DFT results

1. Sr₂Rh₃PtGe₄ (P-4m2, no. 115): r2SCAN Pt-site Vzz 7.48 ×10²¹ V/m², Pt-site field-gradient asymmetry parameter 0.00